First-principles data

Within r2SCAN, Pt₅PdZr₂ (Pbam) is found to have a plasma frequency of 2.38 eV, a rms Fermi velocity of 5.17 ×10⁵ m/s, a resistivity times mean free path of 57.2 ×10⁻¹⁶ Ω m², a lowest plasma frequency of 2.36 eV, a highest plasma frequency of 2.42 eV and a resistivity times mean free path along best axis of 55.0 ×10⁻¹⁶ Ω m².
ScMg2Pd5 (I4/mmm) was studied in r2SCAN, where its plasma frequency equals 4.37 eV, its rms Fermi velocity equals 5.97 ×10⁵ m/s, its resistivity times mean free path equals 16.2 ×10⁻¹⁶ Ω m², its lowest plasma frequency equals 4.15 eV, its highest plasma frequency equals 4.79 eV and its resistivity times mean free path along best axis equals 13.8 ×10⁻¹⁶ Ω m².
InRhTm (P6̄2m) was studied in r2SCAN, where its plasma frequency equals 3.29 eV, its rms Fermi velocity equals 3.89 ×10⁵ m/s, its resistivity times mean free path equals 19.3 ×10⁻¹⁶ Ω m², its lowest plasma frequency equals 2.80 eV, its highest plasma frequency equals 4.09 eV and its resistivity times mean free path along best axis equals 12.8 ×10⁻¹⁶ Ω m².
Ga₂AgY₃ (P3̄m1) was studied in r2SCAN, where its plasma frequency equals 2.38 eV, its rms Fermi velocity equals 3.01 ×10⁵ m/s, its resistivity times mean free path equals 28.7 ×10⁻¹⁶ Ω m², its lowest plasma frequency equals 2.14 eV, its highest plasma frequency equals 2.49 eV and its resistivity times mean free path along best axis equals 26.3 ×10⁻¹⁶ Ω m².
SnAu₂Ag₅ (Pbam) was studied in r2SCAN, where its plasma frequency equals 6.33 eV, its rms Fermi velocity equals 10.1 ×10⁵ m/s, its resistivity times mean free path equals 13.1 ×10⁻¹⁶ Ω m², its lowest plasma frequency equals 6.08 eV, its highest plasma frequency equals 6.79 eV and its resistivity times mean free path along best axis equals 11.7 ×10⁻¹⁶ Ω m².
Within r2SCAN, Au₅NiMg₆ (Cmmm) is found to have a plasma frequency of 7.57 eV, a rms Fermi velocity of 11.1 ×10⁵ m/s, a resistivity times mean free path of 9.76 ×10⁻¹⁶ Ω m², a lowest plasma frequency of 7.38 eV, a highest plasma frequency of 7.74 eV and a resistivity times mean free path along best axis of 9.41 ×10⁻¹⁶ Ω m².
Ni₁₆GeP₅ (P1̄) was studied in r2SCAN, where its plasma frequency equals 2.26 eV, its rms Fermi velocity equals 2.14 ×10⁵ m/s, its resistivity times mean free path equals 22.1 ×10⁻¹⁶ Ω m², its lowest plasma frequency equals 1.63 eV, its highest plasma frequency equals 2.73 eV and its resistivity times mean free path along best axis equals 16.2 ×10⁻¹⁶ Ω m².
Pd₄Ba₃Ge₂ (C2/m) was studied in r2SCAN, where its plasma frequency equals 3.19 eV, its rms Fermi velocity equals 3.95 ×10⁵ m/s, its resistivity times mean free path equals 21.7 ×10⁻¹⁶ Ω m², its lowest plasma frequency equals 1.23 eV, its highest plasma frequency equals 4.49 eV and its resistivity times mean free path along best axis equals 12.6 ×10⁻¹⁶ Ω m².
Al₃Zn₈Ca₃ (Immm) was studied in r2SCAN, where its plasma frequency equals 4.35 eV, its rms Fermi velocity equals 5.98 ×10⁵ m/s, its resistivity times mean free path equals 16.9 ×10⁻¹⁶ Ω m², its lowest plasma frequency equals 3.56 eV, its highest plasma frequency equals 5.46 eV and its resistivity times mean free path along best axis equals 11.4 ×10⁻¹⁶ Ω m².
Within r2SCAN+rVV10, SrHfSb2 (R-3m) is found to have a plasma frequency of 2.32 eV, a rms Fermi velocity of 5.97 ×10⁵ m/s, a resistivity times mean free path of 56.2 ×10⁻¹⁶ Ω m², a lowest plasma frequency of 1.92 eV, a highest plasma frequency of 2.50 eV and a resistivity times mean free path along best axis of 49.3 ×10⁻¹⁶ Ω m².
Within r2SCAN, NiHfSc (Pnma) is found to have a plasma frequency of 2.30 eV, a rms Fermi velocity of 2.66 ×10⁵ m/s, a resistivity times mean free path of 27.6 ×10⁻¹⁶ Ω m², a lowest plasma frequency of 2.10 eV, a highest plasma frequency of 2.46 eV and a resistivity times mean free path along best axis of 22.6 ×10⁻¹⁶ Ω m².
Within r2SCAN, AgYbSi (P6̄2m) is found to have a plasma frequency of 2.77 eV, a rms Fermi velocity of 1.65 ×10⁵ m/s, a resistivity times mean free path of 17.6 ×10⁻¹⁶ Ω m², a lowest plasma frequency of 2.47 eV, a highest plasma frequency of 3.30 eV and a resistivity times mean free path along best axis of 12.9 ×10⁻¹⁶ Ω m².
Within r2SCAN, Mg2Ir2Al3 (C2/m) is found to have a plasma frequency of 4.57 eV, a rms Fermi velocity of 6.01 ×10⁵ m/s, a resistivity times mean free path of 15.0 ×10⁻¹⁶ Ω m², a lowest plasma frequency of 3.48 eV, a highest plasma frequency of 5.39 eV and a resistivity times mean free path along best axis of 12.0 ×10⁻¹⁶ Ω m².
RbIrP₂O₈ (R3̄) was studied in r2SCAN, where its plasma frequency equals 0.97 eV, its rms Fermi velocity equals 1.61 ×10⁵ m/s, its resistivity times mean free path equals 88.0 ×10⁻¹⁶ Ω m², its lowest plasma frequency equals 0.08 eV, its highest plasma frequency equals 1.18 eV and its resistivity times mean free path along best axis equals 58.9 ×10⁻¹⁶ Ω m².
Al₁₁Ni₆La₅ (Cmmm) was studied in r2SCAN, where its plasma frequency equals 2.25 eV, its rms Fermi velocity equals 3.13 ×10⁵ m/s, its resistivity times mean free path equals 33.4 ×10⁻¹⁶ Ω m², its lowest plasma frequency equals 1.43 eV, its highest plasma frequency equals 3.06 eV and its resistivity times mean free path along best axis equals 21.1 ×10⁻¹⁶ Ω m².
β-brass (CuZn) (Pm-3m) was studied in r2SCAN, where its plasma frequency equals 9.94 eV, its rms Fermi velocity equals 14.2 ×10⁵ m/s and its resistivity times mean free path equals 7.09 ×10⁻¹⁶ Ω m².
Within r2SCAN, Au₅Pd₄Hf (P1̄) is found to have a plasma frequency of 4.26 eV, a rms Fermi velocity of 5.77 ×10⁵ m/s, a resistivity times mean free path of 16.5 ×10⁻¹⁶ Ω m², a lowest plasma frequency of 3.60 eV, a highest plasma frequency of 5.17 eV and a resistivity times mean free path along best axis of 11.4 ×10⁻¹⁶ Ω m².
Within r2SCAN, Sc6Co5Cu (Immm) is found to have a plasma frequency of 4.31 eV, a rms Fermi velocity of 5.34 ×10⁵ m/s, a resistivity times mean free path of 15.3 ×10⁻¹⁶ Ω m², a lowest plasma frequency of 4.15 eV, a highest plasma frequency of 4.56 eV and a resistivity times mean free path along best axis of 13.4 ×10⁻¹⁶ Ω m².
Within r2SCAN, InZnCa₂ (P4/mmm) is found to have a plasma frequency of 5.58 eV, a rms Fermi velocity of 7.77 ×10⁵ m/s, a resistivity times mean free path of 13.5 ×10⁻¹⁶ Ω m², a lowest plasma frequency of 4.42 eV, a highest plasma frequency of 6.08 eV and a resistivity times mean free path along best axis of 11.8 ×10⁻¹⁶ Ω m².
AlCu₄Sr₂Si₃ (P4̄m2) was studied in r2SCAN, where its plasma frequency equals 5.35 eV, its rms Fermi velocity equals 7.05 ×10⁵ m/s, its resistivity times mean free path equals 12.6 ×10⁻¹⁶ Ω m², its lowest plasma frequency equals 4.83 eV, its highest plasma frequency equals 5.59 eV and its resistivity times mean free path along best axis equals 11.2 ×10⁻¹⁶ Ω m².
In₉Sc₂Sr (P4/mmm) was studied in r2SCAN, where its plasma frequency equals 5.20 eV, its rms Fermi velocity equals 7.11 ×10⁵ m/s, its resistivity times mean free path equals 14.1 ×10⁻¹⁶ Ω m², its lowest plasma frequency equals 5.17 eV, its highest plasma frequency equals 5.27 eV and its resistivity times mean free path along best axis equals 13.8 ×10⁻¹⁶ Ω m².
NaSrAg2Te4 (I4mm) was studied in r2SCAN+rVV10, where its plasma frequency equals 4.53 eV, its rms Fermi velocity equals 9.38 ×10⁵ m/s, its resistivity times mean free path equals 32.8 ×10⁻¹⁶ Ω m², its lowest plasma frequency equals 0.17 eV, its highest plasma frequency equals 5.54 eV and its resistivity times mean free path along best axis equals 21.9 ×10⁻¹⁶ Ω m².
GaMnMo (I4mm) was studied in r2SCAN, where its plasma frequency equals 3.01 eV, its rms Fermi velocity equals 3.00 ×10⁵ m/s, its resistivity times mean free path equals 17.5 ×10⁻¹⁶ Ω m², its lowest plasma frequency equals 0.53 eV, its highest plasma frequency equals 3.66 eV and its resistivity times mean free path along best axis equals 11.8 ×10⁻¹⁶ Ω m².
Within r2SCAN, IrRhYGe₂ (P4/nmm) is found to have a plasma frequency of 4.18 eV, a rms Fermi velocity of 4.83 ×10⁵ m/s, a resistivity times mean free path of 14.5 ×10⁻¹⁶ Ω m², a lowest plasma frequency of 2.87 eV, a highest plasma frequency of 4.70 eV and a resistivity times mean free path along best axis of 12.0 ×10⁻¹⁶ Ω m².